crystal	functional	remark	log10 of the forward rate constant in s⁻¹ at 200 °C	log10 of the forward rate constant in s⁻¹ at 300 °C	log10 of the forward rate constant in s⁻¹ at 400 °C	log₁₀(k_−1/s⁻¹), reverse step, per site with θ = 1 for each reacting adsorbate, T = 300 °C
CCHO* → CCO* + H* on Ru(10-15)	harmonic transition-state theory on optB88-vdW//rev-vdW-DF2	the same calculation in rev-vdW-DF2 missed its lab check on barriers	5.8	7.1	8.0	6.6